When a pair made of substitutional Li on the Al site and substitutional Ca on the Al site (LiAl–CaAl) in wurtzite aluminum nitride [P6_3mc, No. 186] (charge 0, spin 1/2, about C1 symmetry, nucleus: N with 1 N at 1.39 Å, 2 Al at 1.99 to 2.01 Å, 1 Li at 2.04 Å and 1 Ca at 2.48 Å, with the most spin) is calculated with hybrid DFT (HSE06) (remark: the sign means little, as η is near 1), the ¹⁴N nuclear quadrupole coupling constant is -3.89 MHz and the electric field gradient asymmetry parameter is 0.91.
We ran DFT (r2SCAN) on an In atom (neighbours O at 2.13, 2.15, 2.16, 2.17, 2.18 and 2.42 Å; nearest metal Ga at 2.86 Å; 5.12 Å from the defect) at an O vacancy with one H 3.4 Å away (charge 0; as H on metal; the missing O was bonded to 1 Ga and 3 Zn; the metals nearest to the vacant site are Zn at 1.7 Å, Ga at 1.8 Å, Zn at 2.0 Å, In at 3.2 Å and Ga at 3.5 Å) in amorphous phase of In-Ga-Zn-O with 3:2:1 cation stoichiometry (remark: a learned potential made the glass; this form is never the stable one in HSE06) and found that its atomic s spin population ρs in the PAW sphere is 0.002 electrons, its atomic p spin population (PAW sphere) is 0.002 electrons and its spin-up minus spin-down d occupation in the atom's PAW sphere is 0.002 electrons.
We ran r²SCAN-D4//ωB97X-D3(BJ) on the gas-phase abstraction Ru(CH3)Cp(CO)2 + O → Ru(CH2)Cp(CO)2 + OH (remark: the same calculation in ωB97M-V missed its lab check on transition metals' reaction enthalpies) and found that its ΔrH(298 K) is -37.9 kJ/mol.
We ran transition-state theory on r²SCAN+rVV10 on the reaction Si-CH3 + CH3OH → Si-OCH3 + CH4 of one molecule with one Si-CH3 bond in OSG (SiCOH) with one methyl group per three Si atoms (modeled as Si30C10O55H30) (bond length 1.83 Å at one typical site, attacked Si: O 1.61, 1.63, 1.65 Å, C 1.83 Å, leaving C neighbours 3 H and 1 Si, angles with the bond 110°, 111°, 112°) (remark: not checked against measurements; the glass is a bond-switching model; no tunnelling or back reaction) and found that its common logarithm of the preexponential factor A in s⁻¹ (T = 900 °C, zero-point contribution included) is 11.0.
We ran rev-vdW-DF2 with HSE06 band edges on Ir on Ti's site in rhombohedral BaTiO3 [R3m] (with the pure elements as reservoirs) (remark: not checked against measurements) and found that its defect formation enthalpy with the Fermi energy at midgap is 7.74 eV and its most stable charge state with the Fermi level at midgap is -1 e.
When an O atom (neighbours In at 2.06 Å (which has 6 O), In at 2.09 Å (6 O), In at 2.16 Å (6 O); 3.84 Å from the defect) at an O vacancy holding one H (charge -1; as H on metal; the missing O was bonded to 1 In and 3 Zn; nearest metals In at 1.6 Å, Zn at 2.0 Å, Zn at 2.0 Å, Zn at 2.2 Å and Zn at 3.1 Å) in amorphous phase of In-Ga-Zn-O with 2:1:3 cation stoichiometry is calculated with LAK on r²SCAN geometries (remark: such values missed their lab check; a learned potential made the glass; it may ionize in a larger cell; metals trap two of the electrons, and in HSE06 such forms are almost never as stable as charge +1), the C_Q(¹⁷O) is 3.63 MHz and the quadrupolar asymmetry parameter ηQ is 0.88.
We ran r²SCAN on r²SCAN+rVV10 geometries on reacted XeF2 (split into Xe (with no bond to the surface) and 2 × F (on Ge)) on Ge(100)-(2×1) with every dimer capped by one OH and one H, the OH groups aligned on one side of the row (coverage = 0.78/nm2) (remark: other products may be lower) and found that its ΔVL on adsorption with respect to the adsorbate-free substrate is 0.26 eV.
When aluminum-doped ZrO2, antipolar orthorhombic phase (Pbca), 12.5% of cation sites doped, 3.12% of oxygen sites vacant as compensation (polar-phase (111) in-plane lattice, ε∥ = -2%, this phase in its lowest-energy epitaxial orientation, single quasirandom Zr28Al4O62 supercell) is calculated with DFT-LDA (remark: not checked against measurements), the shortest pseudocubic lattice parameter is 4.932 Å, the middle pseudocubic lattice parameter is 4.985 Å and the longest pseudocubic lattice parameter is 5.111 Å.
When the ligand transfer Cl* + Hacnac → acnac* + HCl (acnac = 4-iminopent-2-en-2-olate), which hands acnac to a top Cu atom (originally bonded to 3 Cl) on CuCl (110) surface (cell area 1.60 nm²) is calculated with RPBE//r²SCAN+rVV10 (remark: r2SCAN+rVV10 missed its lab check on barriers; a higher saddle may lie on the way; no saddle was found; other bonds change too; the product has a lower form; the whole slab distorted, so it may not be the real surface), the overall barrier height with desorption, max(Ej − Ei) for state j after state i is 1.73 eV.
We ran rev-vdW-DF2 on Ti at the coincidence interface of Rh(111) with two sheets of graphene (0.81 nm² per solute atom, 13:16 coincidence of surface unit cells, 13.9° in-plane rotation, strain in graphene of -1.6% and -1.6%) (remark: not checked against measurements; an idealized interface, with no sites tried inside the graphene) and found that its ΔE_seg for the most stable segregation site, bulk Rh substitutional reference (negative = attractive) is -0.43 eV.
When a tellurium divacancy (VTe–VTe) in zinc blende cadmium telluride (charge state +2) is calculated with DFT (r2SCAN), the Cd Bader charge (one atom, 1.4 Å from the defect center) is 0.25 e, the q_Bader(Te) averaged over 2 atoms 3.2 Å from the defect center is -0.61 e, the Cd Bader charge (one atom, 4.0 Å from the defect center) is 0.44 e, the q_Bader(Cd) averaged over 2 atoms 4.4 Å from the defect center is 0.57 e, the q_Bader(Te) averaged over 2 atoms 4.7 Å from the defect center is -0.59 e and the q_Bader(Cd) averaged over 2 atoms 4.9 Å from the defect center is 0.57 e.
We ran DFT (r2SCAN) on a Ga atom (neighbours O at 1.85, 1.89, 2.00 and 2.04 Å; H at 1.60 Å; nearest metal Ga at 2.92 Å; 1.6 Å from the defect) at an O vacancy with one H 4.1 Å away (charge +1; as H on metal; the missing O was bonded to 3 Ga; the metals nearest to the vacant site are Ga at 2.2 Å, Ga at 2.6 Å, Ga at 2.9 Å, Ga at 3.1 Å and Ga at 3.1 Å) in amorphous InGaO_x (In/Ga = 1/5) (remark: such values missed their lab check; a learned potential made the glass) and found that its NQCC C_Q for Ga-71 is -16.8 MHz and its quadrupolar asymmetry parameter ηQ is 0.69.
When the second transition state in the aqueous oxidation of the In-P bond of In(OH)2(H2O)-PH2 (a cluster model of InP) by H2O2 with H3O⁺ (3 further explicit waters, etchant at 1 mol/L, its parts already together, multistep oxidation; at this point: In-O forms) is calculated with B3LYP-D4/C-PCM, the In–P_LG distance (LG: leaving group) is 2.564 Å, the absolute value of the imaginary frequency is 92 cm⁻¹, the forming In–O bond distance is 2.734 Å and the angle of the bond being formed to the leaving-group bond is 70 °.
When the CoSi2 thermal ALD recipe (substrate: Co/Si-terminated CoSi2(110), pulse order: Co(acac)2, Si2Cl6, H2) (doses: 10 Pa for 2 s then 100 Pa for 10 s then 100 Pa for 10 s, with 5 s purges, acac: acetylacetonate) is calculated with a mean-field microkinetic model on rev-vdW-DF2 (worse than guessing on published processes) (remark: this model missed its lab check; the model has no sink for the precursor's carbon, so any that stays limits growth; some by-products' volatility is assumed; saturation is unsure, as dense layers rebuild the surface; no growth of CoSi2, with solid SiO2 favoured; that may be false, as this functional puts deposition too far uphill), the net Co growth per cycle at 100 °C is 0.00 atoms/nm², the net Si growth per cycle at 100 °C is -0.0052 atoms/nm², the net Co growth per cycle at 200 °C is 0.00 atoms/nm², the net Si growth per cycle at 200 °C is 0.015 atoms/nm², the net Co growth per cycle at 400 °C is 0.00 atoms/nm² and the net Si growth per cycle at 400 °C is 0.0062 atoms/nm².
When the reaction O-TaCl4* + H2 → O-TaHCl3* + HCl (co-reactant's ligand exchange; following O-H* + TaCl5 → O-TaCl4* + HCl; the grafted Ta is bonded to one O and one OH of the surface) on α-cristobalite SiO2(101) with 4.9 single silanols per nm² (1.63 nm² cell) is calculated with transition-state theory on HSE06-D3(BJ)//r²SCAN+rVV10 with a ωB97M-V cluster correction (remark: r2SCAN+rVV10 missed its lab check on barriers), the log10 of the reaction rate per free site (s⁻¹) from the gas phase at 1 Torr and 100 °C is -13.2, the log10 of the reaction rate per free site (s⁻¹) from the gas phase at 1 Torr and 200 °C is -9.4, the log10 of the reaction rate per free site (s⁻¹) from the gas phase at 1 Torr and 300 °C is -6.9 and the log10 of the reaction rate per free site (s⁻¹) from the gas phase at 1 Torr and 400 °C is -5.2.
We ran binary-encounter-Bethe (BEB) theory on G0W0 levels//ωB97X-D3(BJ) on gaseous Mo(NtBu)F2 (name: (tert-butylimido)difluoromolybdenum) (remark: not checked against measurements) and found that its kiz (Maxwellian, Te = 2 eV) is 4e-16 m³/s, its kiz (Maxwellian, Te = 3 eV) is 3.3e-15 m³/s, its kiz (Maxwellian, Te = 5 eV) is 2.3e-14 m³/s and its kiz (Maxwellian, Te = 10 eV) is 1.3e-13 m³/s.
We ran PW6B95-D3(BJ)//ωB97X-D3(BJ) on the gas-phase oxidative addition RuCl2(CO)2 + CH3CH2I → Ru(C2H5)Cl2I(CO)2 (remark: the same calculation in ωB97M-V missed its lab check on transition metals' reaction enthalpies; a species has a lower, rearranged form) and found that its ΔrH(298 K) is -8.2 kJ/mol.
We ran hybrid DFT (HSE06) on Sn on Ga's site next to a vacancy of Ga in zinc-blende GaAs [F-43m] (in its lowest form at each charge) and found that its relaxation volume in charge state 0 is -1.8 Å³, its lower bound over defect orientations of the formation energy change per unit tensile biaxial strain in the (001) plane, defect charge 0 is -19 meV/%, its biaxial strain coefficient of the defect formation energy ((001) plane, tensile positive), highest value over all orientations, charge state 0 is 30 meV/%, its dE_f/dε for uniaxial stress ∥ [110] (ε > 0 in tension, q = 0, min. over orientations) is -30 meV/% and its strain sensitivity of the defect formation energy under [110] uniaxial tensile stress, signed maximum over orientations (q = 0) is 23 meV/%.
We ran DFT (r2SCAN) on germanium nitride [P6_3/m, No. 176] (β-Si3N4 structure, (01-10)[0001] shear, other stress components relaxed) and found that its τ_true at shear strain γ = 1.4% is 0.97 GPa, its τ_true at shear strain γ = 3.5% is 2.48 GPa, its τ_true at shear strain γ = 7% is 4.87 GPa, its τ_true at shear strain γ = 10.5% is 7.18 GPa, its τ_true at shear strain γ = 14% is 9.31 GPa and its τ_true at shear strain γ = 17.5% is 11.3 GPa.
We ran G0W0@ωB97X-D3(BJ)//ωB97X-D3(BJ) on gaseous Ga(acac)3 (name: tris(acetylacetonato)gallium) (remark: not checked against measurements) and found that its electron binding energy of occupied level 26, numbered downward from the highest with degenerate levels taken together is 23.7 eV, its electron binding energy of occupied level 27, numbered downward from the highest with degenerate levels taken together is 24.6 eV, its electron binding energy of occupied level 28, numbered downward from the highest with degenerate levels taken together is 24.6 eV, its electron binding energy of occupied level 29, numbered downward from the highest with degenerate levels taken together is 25.1 eV, its electron binding energy of occupied level 30, numbered downward from the highest with degenerate levels taken together is 25.2 eV and its electron binding energy of occupied level 31, numbered downward from the highest with degenerate levels taken together is 31.1 eV.
We ran DFT (r2SCAN) on V_O + Se near the interface of a-Al2O3 on a-InGaZnO4 (a-InGaZnO4 side of interface 1, d = 0.2 Å) (remark: one site in one model; one charge is only metastable; the glass itself may hold the carrier; includes a wider rearrangement of the stack; its depth differs with its charge; the same calculation in HSE06 missed its lab check) and found that its (+2/+1) charge transition level above the a-InGaZnO4 VBM is 1.82 eV.
We ran r²SCAN+rVV10 on the etch step (*P)2(*PF)GaF → the surface without it + GaF(g) (GaF leaving; once the site has reacted with 1 F2) on bare (110) facet of GaP (cell area 1.25 nm²) (remark: a structure isn't fully relaxed; it's only for a move to another site; its electronic state is in doubt; the saddle may be that of another motion) and found that its Ga–P separation at the saddle point (shortest of 3 bonds broken in the reaction) is 2.95 Å, its length of the longest of 3 scissile Ga-P bonds in the transition-state geometry is 5.25 Å and its minimum possible magnitude of the TS imaginary frequency is 209 cm⁻¹.
We ran r²SCAN+rVV10 on the etch step *TiCl2 + *O + HF(g) + H2O(g) → *TiCl2-F + *O-H + H2O(g), where F is shared with Ti (HF splitting its H-F bond over TiCl2 and O, with H2O as the proton's relay) on surface-chlorinated rutile-type TiO2(110) with Cl areal densities of 2.6 nm⁻² (terminal) and 2.6 nm⁻² (bridging) (initial bond lengths of one Ti at the site: Ti–O 1.83, 1.84, 1.96, 2.01 Å and Ti–Cl 2.47, 2.50 Å, 1.15 nm² cell) (remark: includes the strain of a crowded layer; sensitive to the slab's thickness) and found that its ZPE correction to the co-adsorption energy of the two molecules in the pre-reaction state is 0.16 eV.
When brittle cleavage parallel to the (0001) crystallographic plane of pentatitanium trisilicide [P6_3/mcm, No. 193] (Mn5Si3-type structure, cut between atomic planes 1.28 Å apart, with Ti outermost on one side and Ti and Si on the other) is calculated with DFT (r2SCAN), the dangling-bond density of the as-cut surface is 47.9 per nm² and the longitudinal elastic constant normal to the plane is 285 GPa.